Crystal; Symmetry; Functional; Plasma energy [eV]; v_F,rms [×10⁵ m/s]; λ × ρ_0 [×10⁻¹⁶ Ω m²]; Minimum plasma energy ħω_p [eV]; Largest principal value of ω_p [eV]; Resistivity–mean free path product along the best axis [×10⁻¹⁶ Ω m²]
PdCu₆Zn₂; C2/m, no. 12; r2SCAN; 7.76; 9.92; 8.50; 6.40; 8.42; 7.33